Na4MoRh6Sb6 [Im-3m]; a learned potential, quasi-harmonic to first order, on a structure that the potential relaxed and DFT didn't; thermal expansion along c at 300 K by a learned potential: 9.9 10⁻⁶/K
orthorhombic BaZnOS [Cmcm]; hybrid DFT (HSE06); computed least direct gap: 3.76 eV
LuCo(BO3)2 [R-3]; DFT (r2SCAN); net magnetic moment: 0.00 μB/atom
Sr2GaTaO6 [I4/m]; r²SCAN, of the electrons alone, at long wavelengths; refractive index: 2.040; birefringence: 0.009
cubic PbAs [Fm-3m]; DFT-PBEsol; volume: 25.6 Å³/atom
stronadelphite (Sr<sub>5</sub>(PO<sub>4</sub>)<sub>3</sub>F), gap: G0W0; the Bethe-Salpeter equation (on r²SCAN's bands); binding energy of the lowest singlet exciton by the Bethe-Salpeter equation: 0.887 eV; height of the first bright exciton above the lowest singlet: 388 meV; separation of the lowest singlet from the first that isn't dark: 35 meV; total oscillator strength of the first bright exciton: 0.40 per nm³; best-polarised oscillator strength of the first bright exciton: 0.6 per nm³; height of the lowest singlet exciton above the lowest triplet: 102.0 meV
hexagonal MgRh<sub>6</sub>BeP<sub>3</sub> [P-6m2]; DFT (r2SCAN); net magnetic moment: 0.00 μB/atom
orthorhombic MoAsP [Cmc2<sub>1</sub>]; r²SCAN, fully quasi-harmonic; mean linear thermal expansion at 300 K in the full quasi-harmonic approximation by r2SCAN: 6.6 10⁻⁶/K
NaRh2P2 [I4/mmm]; DFT (r2SCAN); volume: 17.7 Å³/atom
trigonal Tl<sub>6</sub>PdO<sub>3</sub> [P-31m]; hybrid DFT (HSE06); density: 10.26 g/cm³
LiYCu2As2 [P-3m1], no spin; DFT (r2SCAN); formation energy: -0.82 eV/atom
tetragonal PbAl<sub>2</sub>S<sub>4</sub> [I-4]; r²SCAN+rVV10; formation energy: -1.08 eV/atom
orthorhombic Rb<sub>2</sub>GeAs<sub>2</sub> [Ibam]; r²SCAN+rVV10; volume: 32.9 Å³/atom
SnP2Se6 [R3]; r²SCAN+rVV10; formation energy: -0.23 eV/atom
orthorhombic HfZrH<sub>2</sub> [Pmmm]; DFT (r2SCAN); density: 8.85 g/cm³; energy above competing phases: 8 meV/atom; cohesive energy: 4.65 eV/atom; states at Fermi level: 0.38 per eV per atom
orthorhombic CaHSeI [Ima2]; r²SCAN, at 300 K with vibrations; volume at 300 K with vibrations by r2SCAN: 30.90 Å³ per atom
PrAcO2Te [Pmmn]; DFT (r2SCAN) (remark: 4f moments left out); net magnetic moment: 0.00 μB/atom
orthorhombic BeGeF<sub>4</sub> [Pmn2<sub>1</sub>]; PBEsol, for one domain at 0 K; size of the longitudinal piezoelectric coefficient d along c: 15.4 pC/N
rhombohedral NaLi<sub>3</sub>Zn<sub>2</sub>Cl<sub>8</sub> [R-3m]; r²SCAN+rVV10; lowest optical vibration at Γ: 76 cm⁻¹; highest vibration at Γ, with the longitudinal shift: 363 cm⁻¹; mean frequency of the polar vibrations: 157 cm⁻¹
BaZnF4 [I41/a], temperature: 300; Boltzmann equation in r²SCAN; mean width of the phonons, as a share of their frequency, at 300 K by the Boltzmann equation in r2SCAN: 8.7 %
hexagonal LaI<sub>3</sub> [P6<sub>3</sub>/m]; r²SCAN+rVV10; volume: 39.4 Å³/atom
Na3TmTl4 [Im-3m]; DFT (r2SCAN); formation energy: -0.25 eV/atom
orthorhombic Pd<sub>5</sub>Ga<sub>3</sub> [Cmmm]; DFT (r2SCAN); mean absorption of a small sphere in water from 700 to 1350 nm: 4.9 μm² per μm³; mean absorption of a small sphere in water from 400 to 700 nm: 17.5 μm² per μm³
tetragonal UOI<sub>4</sub> [I4/m]; a relaxation time of 10 fs in r²SCAN with spin-orbit coupling; peak power factor with electrons at 600 K for 10 fs: 3.9 μW/(cm K²); peak power factor with holes at 600 K for 10 fs: 10.0 μW/(cm K²)